Simulation summary

| Formula | Space group | System | Functional | Remark | Formation energy E_f [eV] |
|---|---|---|---|---|---|
| rock-salt ScN | Fm-3m, no. 225 | V_Sc⁰, 32-atom simulation cell, N-rich chemical potentials | GGA-PBEsol | - | 5.47 |
| 1T-HfS2 | P-3m1 | neutral Hf vacancy, under -3% of biaxial strain in the (0001) plane, 27-atom cell, Hf-rich | PBE+D3(BJ) | doubtful: the cell, or its vacuum, may be too small for this result | 7.14 |
| Sc3InN4 | R-3m | neutral Li interstitial, 32-atom cell, from the pure elements | MACE-MPA-0+D3(BJ) (machine-learned potential) | - | 2.30 |
| BaCd2P2 | P-3m1 | neutral P vacancy, 30-atom cell, from the pure elements | GGA-PBEsol | doubtful: it includes the strain energy of another functional's geometry | 2.29 |
| W4GeSi7 | Amm2, no. 38 | V_Si⁰ (site 5 of 5), 24-atom supercell, elemental reference states | PET-OMAD-S (machine-learned potential) | - | 2.58 |
| Heusler FeCo2Ge | - | V_Fe⁰, 32-atom supercell, elemental reference states | PET-OMat-S (machine-learned potential) | - | 0.55 |
| GaAlAs2 | Cm | neutral As vacancy (site 2 of 4), under -0.8% of biaxial strain in the (100) plane ({0001} on the underlying hexagonal axes), 32-atom cell, from the pure elements | PET-OMat-S+D3(BJ) (machine-learned potential) | - | 3.35 |
| A15 Ti3Hg | - | V_Ti⁰, 32-atom simulation cell, Ti-rich chemical potentials | PET-OMAD-S (machine-learned potential) | - | 2.09 |
| GeSi2N4 | Pm | neutral Ge interstitial, 42-atom cell, from the pure elements | revPBE+D3(BJ) | doubtful: it includes the strain energy of another functional's geometry | 4.57 |
| ReNCl4 | I4 | neutral Re vacancy, 24-atom cell, from the pure elements | r2SCAN+rVV10 | doubtful: it includes the strain energy of another functional's geometry | 5.55 |
| PbSi2C3 | P63mc, no. 186 | Si_Pb⁰, 36-atom supercell, elemental reference states | GGA-PBEsol | - | -4.66 |
| Ge2SSe | Pmn21 | neutral Se-on-S antisite, under +2.4% of biaxial strain in the (010) plane (on the ordered crystal's own axes), 32-atom cell, from the pure elements | PET-OMat-S (machine-learned potential) | doubtful: it includes the strain energy of another functional's geometry | 0.04 |
| Ta2VC3 | P-3m1 | neutral V-on-Ta antisite, 24-atom cell, from the pure elements | PET-MAD-S 1.6 (machine-learned potential) | - | 0.37 |
| HfTi4N5 | C2/m | neutral Ti vacancy (site 1 of 2), 30-atom cell, from the pure elements | rev-vdW-DF2 | doubtful: it includes the strain energy of another functional's geometry | 3.07 |
| WTi3C4 (tungsten titanium carbide) | R-3m, no. 166 | V_C⁰ (next to 6 Ti), 32-atom supercell, elemental reference states | PET-MAD-S 1.6 (machine-learned potential) | - | 1.00 |
| rock-salt AlAs | - | As_Al⁰, 54-atom simulation cell, Al-rich chemical potentials | LAK | doubtful: it includes the strain energy of another functional's geometry | 1.17 |
| Ga3P2As | P3m1, no. 156 | As_P⁰ (site 2 of 2), 24-atom supercell, elemental reference states | SevenNet-l3i5 (machine-learned potential) | - | 0.12 |
| Sr2TiRuO6 | I4/m | neutral O vacancy (site 2 of 2), 30-atom cell, from the pure elements | SevenNet-l3i5 (machine-learned potential) | - | 3.70 |
| SnSi4C3Ge2 | Cm | neutral C-on-Ge antisite (3-fold site), 30-atom cell, from the pure elements | r2SCAN+D3(BJ) | doubtful: it includes the strain energy of another functional's geometry | -1.55 |
| NaOH | Pbcm | neutral H interstitial, 24-atom cell, from the pure elements | PBEsol+D3(BJ) | doubtful: it includes the strain energy of another functional's geometry | 2.08 |
| shandite-type Pd3Pb2S2 | - | V_Pb⁰ (8-fold site), 28-atom supercell, elemental reference states | MACE-MPA-0 (machine-learned potential) | - | 1.28 |
| Ge7Si | R3m, no. 160 | Ge_Si⁰, 32-atom simulation cell, Si-rich chemical potentials | DFT-LDA | doubtful: it includes the strain energy of another functional's geometry | -0.15 |
| YPtSb (yttrium platinum antimonide) | F-43m, no. 216 | Sb_Y⁰, 24-atom supercell, elemental reference states | PET-OMAD-S (machine-learned potential) | - | 3.61 |
| ThPt2Si2 (thorium platinum silicide) | Immm, no. 71 | Si_Pt⁰, referenced to the elemental phases, 25 atoms per supercell, biaxial ε_∥ = -1.2% in (100) | PET-MAD-S 1.6 (machine-learned potential) | - | 2.10 |
| TiVCN | P4/mmm, no. 123 | Vac_N⁰, 32-atom supercell, elemental reference states | PET-OMat-S (machine-learned potential) | - | 2.08 |
| InGaAlP3 | P3m1 | neutral Al interstitial, 24-atom cell, from the pure elements | PBE+D3(BJ) | doubtful: it includes the strain energy of another functional's geometry | 3.00 |
| TiPtSi (titanium platinum silicide) | F-43m, no. 216 | V_Pt⁰, 24-atom supercell, elemental reference states | PET-OMat-S (machine-learned potential) | - | 3.44 |
| Bi2Te3 (bismuth telluride) | - | V_Te⁰ (6-fold site) in a sheet, 35-atom simulation cell, Bi-rich chemical potentials | GGA-PBEsol | - | 1.54 |
| W3MoS8 (tungsten molybdenum sulfide) | Imm2, no. 44 | V_S⁰ (site 4 of 4), 24-atom supercell, elemental reference states | PET-OMat-S+D3(BJ) (machine-learned potential) | - | 3.49 |
| L12 VIr3 | - | O_i⁰, 32-atom simulation cell, V-rich chemical potentials | r²SCAN | - | 1.81 |
| Ta3SiC4 | P-43m, no. 215 | V_Ta⁰, 32-atom supercell, elemental reference states | GGA-PBEsol | - | 3.94 |
| rutile GeO2 | P42/mnm | neutral O vacancy, 24-atom cell, Ge-rich | GGA-PBEsol | - | 2.04 |